crystal; space group; system; method; remark; result
TaNi; P2_1/m; -; DFT (PBEsol); -; "near-Fermi-level density of states (DOS, window half-width ≈ 0.2 eV) 1.034 states/eV per atom; mean Fermi speed 3.150 10⁵ m/s; Voigt–Reuss–Hill shear modulus 69.88 GPa; Hill Young's modulus EH 190.1 GPa; ħω_p (directional average) 5.192 eV; direction-averaged resistivity scaling figure of merit (ρ0λ) 7.309 10⁻¹⁶ Ω m²"
Sr2MgZn; P4/mmm; under +1.12% shear between [100] and [001]; SCAN; -; "near-Fermi-level density of states (DOS, window half-width ≈ 0.2 eV) 0.750 states/eV per atom; mean Fermi speed 4.468 10⁵ m/s; strain energy 0.398 meV atom⁻¹; shear stress 0.325 GPa"
Pd5In; P4/mmm; keeping the Au5In lattice; r2SCAN meta-GGA; -; "near-Fermi-level density of states (DOS, window half-width ≈ 0.2 eV) 1.107 states/eV per atom; ħω_p (directional average) 4.375 eV; intraband plasma frequency ωp (E ∥ ab) 4.221 eV; bare c-axis plasma frequency ωp,c 4.667 eV; direction-averaged resistivity scaling figure of merit (ρ0λ) 11.17 10⁻¹⁶ Ω m²; in-plane ρ0 × λ (⊥ c) 10.33 10⁻¹⁶ Ω m²"
CsKIn2Pb2; P4mm; under +3.38% shear between [100] and [001]; DFT (PBEsol); doubtful; near-Fermi-level density of states (DOS, window half-width ≈ 0.2 eV) 0.167 states/eV per atom